- diamond-cubic Ge (space group Fd-3m), Ga on Ge's site next to a vacancy of Ge, at the measured lattice, charge 0, spin 1/2, about Cs symmetry, nucleus: Ge with 4 Ge at 2.45 to 2.46 Å, 6.29 Å from the atom with the most spin, mean of 2 alike: HSE06 (remark: sensitive to the k-mesh; rough, as it's sensitive to the k-mesh; the isotropic part lacks core polarization) isotropic ⁷³Ge hyperfine constant -7.42 MHz, ⁷³Ge axial hyperfine parameter b (defined by A∥ = a + 2b) -0.92 MHz
- rutile GeO2 (space group #136), Fe(Ge) defect, charge +1, spin 3/2, about D2h symmetry, nucleus: Ge with 6 O at 1.86 to 1.90 Å, 2.89 Å from the atom with the most spin, mean of 2 alike: DD-PBE0 on HSE06 geometries (remark: the isotropic part lacks core polarization) isotropic ⁷³Ge hyperfine constant -4.33 MHz, ⁷³Ge axial hyperfine parameter b (defined by A∥ = a + 2b) -0.31 MHz
- wurtzite AlN, (Ge(Al) + H(i)) complex, charge +1, spin 1/2, about Cs symmetry, nucleus: Ge with 4 N at 1.87 Å, part of the defect, 2.52 Å from the atom with the most spin: HSE06 (remark: this charge is never the stable one; the isotropic part lacks core polarization) isotropic ⁷³Ge hyperfine constant -3.25 MHz, ⁷³Ge axial hyperfine parameter b (defined by A∥ = a + 2b) -0.27 MHz
- zinc blende Si0.5Ge0.5 (space group #216), (Ga(Si) + Ga(Si)) complex, an ordered alloy, charge -1, spin 1/2, about C2v symmetry, nucleus: Ge with 3 Si at 2.39 to 2.40 Å and 1 Ga at 2.45 Å, 3.92 Å from the atom with the most spin, mean of 2 alike: r2SCAN on HSE06 geometries (remark: the cell is far too small for this state; the isotropic part lacks core polarization) isotropic ⁷³Ge hyperfine constant -7.39 MHz, ⁷³Ge axial hyperfine parameter b (defined by A∥ = a + 2b) -3.01 MHz